1. a-Ge0.37As0.28Sb0.05Se0.3: r²SCAN+rVV10 (remark: a learned potential made the glass) density 4.933 g/cm³, Young's modulus 35.0 GPa, mean coordination 3.11, mean bond length 2.485 Å, formation energy -0.0180 eV/atom
2. a-Ge0.19Sb0.49Te0.32: r²SCAN+rVV10 (remark: a learned potential made the glass) density 5.936 g/cm³, Young's modulus 31.5 GPa, mean coordination 3.02, mean bond length 2.808 Å, formation energy 0.0791 eV/atom